DFT results

With optB86b-vdW, we obtain for Pb_Tl in trithallium phosphate (No. 173) (x_Pb = 5.56%) a calculated largest spacing between adjacent energy levels near the Fermi level of 2.430 eV and a calculated highest occupied to lowest unoccupied eigenvalue gap of 0.000 eV.
With PBEsol, we obtain for Te_Sb in GaAl5As5Sb (No. 156) (substitution level 1/4) a calculated largest spacing between adjacent energy levels near the Fermi level of 0.476 eV and a calculated highest occupied to lowest unoccupied eigenvalue gap of 0.000 eV.
Calculations on zinc metatitanate (No. 2) with HSE06 yield a calculated largest spacing between adjacent energy levels near the Fermi level of 5.100 eV and a calculated highest occupied to lowest unoccupied eigenvalue gap of 5.100 eV. In the lab, ZnTiO3 (R-3) shows a band gap of 3.1 eV.
With r2SCAN+D3(BJ), we obtain for P_N in AgH3NBr (No. 11) (substitution level 1/12) a calculated largest spacing between adjacent energy levels near the Fermi level of 2.616 eV and a calculated highest occupied to lowest unoccupied eigenvalue gap of 2.616 eV.
With HISS, we obtain for BaMgAsF (No. 129) a calculated largest spacing between adjacent energy levels near the Fermi level of 2.457 eV and a calculated highest occupied to lowest unoccupied eigenvalue gap of 2.457 eV.
With r2SCAN+rVV10, we obtain for V_Se^{0} (site 2 of 2) in scandium sesquiselenide (No. 15) (cell size N_atoms = 30) (remark: doubtful: the moment doesn't fit the electron count, so bands are partly filled on this k-mesh) a calculated largest spacing between adjacent energy levels near the Fermi level of 0.777 eV and a calculated highest occupied to lowest unoccupied eigenvalue gap of 0.000 eV. When undoped Sc2Se3 (Fddd) is measured, the band gap is 2.13 eV.
Calculations on Cd_Te^{0} (site 5 of 5) in Cd3Zn3SeTe5 (No. 156) (cell size N_atoms = 36) with HSE06@PBE yield a calculated largest spacing between adjacent energy levels near the Fermi level of 0.629 eV and a calculated highest occupied to lowest unoccupied eigenvalue gap of 0.629 eV.
With r2SCAN, we obtain for silver cadmium bismuth sulfide (Ag6CdBi17S30) (No. 8) a calculated largest spacing between adjacent energy levels near the Fermi level of 0.861 eV and a calculated highest occupied to lowest unoccupied eigenvalue gap of 0.000 eV.
Calculations on magnesium monoxide (No. 225) with vdW-DF-C09 yield a calculated largest spacing between adjacent energy levels near the Fermi level of 4.807 eV and a calculated highest occupied to lowest unoccupied eigenvalue gap of 4.807 eV. Experiment gives it a band gap of 7.5 eV (rocksalt, approximate value).
Calculations on Ru_Sn in tetragonal rutile tin(IV) oxide (substitution level 1/8) with HSE06 yield a calculated largest spacing between adjacent energy levels near the Fermi level of 2.440 eV, a calculated highest occupied to lowest unoccupied eigenvalue gap of 2.440 eV, a total magnetic moment per cell of 2 Bohr magnetons and a largest single-site spin moment (m_max) of 1.366 Bohr magnetons. When undoped SnO2 (rutile, P42/mnm) is measured, the band gap is 3.5 eV.
Calculations on ordered Sn0.25Si0.25Ge0.5 (No. 25) with r2SCANh yield a calculated largest spacing between adjacent energy levels near the Fermi level of 0.420 eV and a calculated highest occupied to lowest unoccupied eigenvalue gap of 0.420 eV.
Calculations on Cs_Ba in 2H-barium nickel trioxide (No. 194) (substitution level 1/6) with HSE06 yield a calculated largest spacing between adjacent energy levels near the Fermi level of 3.096 eV and a calculated highest occupied to lowest unoccupied eigenvalue gap of 0.000 eV.